DFT results

At the AM05 level, a (101) surface slab of Fe₄CoSi (ca. 11 Å thick, in the ordered crystal's own setting, outermost Fe sites occupied by Ni) shows a work function Φ of 4.27 eV.

At the MS1 level, the (0001) surface of Pd in R-3m (4.5 Å film) shows a work function Φ of 5.07 eV. As measured, Pd (fcc, Fm-3m) has a work function of 5.12 eV.